First-principles data

At the DFT-LDA level, a germanium-for-ruthenium substitution (GeRu) in Al3Ru2 (space group I4/mmm) (1 out of 10) (remark: doubtful: it includes the strain energy of another functional's geometry) shows a substitution energy E_sub of 2.37 eV. At the WC level, VMoW2O8(0 1 0) (space group Cmmm) (3.4 Å thick) shows a D(E) averaged from about 0.2 eV below to about 0.2 eV above EF of 0.626 states/eV per atom and a maximum site-projected spin moment of 2.653 Bohr magnetons. According to hybrid DFT (HSE06), a lead-for-silicon substitution (PbSi) in CdI2-type silicon disulfide (1 out of 9) has a computed maximum bandgap in the neighbourhood of the Fermi energy of 1.419 eV and a computed E_LUMO − E_HOMO of 1.419 eV. According to DFT (PBEsol), Zr4CN3(10-10) (space group P-3m1) (13.8 Å thick) has a D(E) averaged from about 0.2 eV below to about 0.2 eV above EF of 0.362 states/eV per atom. At the DFT-LDA level, a nickel-for-cobalt substitution (NiCo) in Co2YSiP (space group I4mm) (1 out of 10) (remark: doubtful: it includes the strain energy of another functional's geometry) shows a substitution energy E_sub of 0.11 eV. According to DFT (PBEsol), the neutral tellurium vacancy (VTe) (site 7 of 7) in ZnCd5MgTe7 (space group R3m) (42-atom supercell, elemental reference states) has a formation enthalpy of 2.50 eV. According to hybrid DFT (HSE06), a neutral Sb vacancy (site 4 of 6) in In7AsSb6 (space group R3m) (42-atom cell) has a D(E) averaged from about 0.4 eV below to about 0.4 eV above EF of 0.091 states/eV per atom. According to hybrid DFT (HSE06), the neutral calcium vacancy (VCa) in AlCuCa (space group I4/mmm) (30-atom supercell) has a D(E) averaged from about 0.4 eV below to about 0.4 eV above EF of 0.332 states/eV per atom.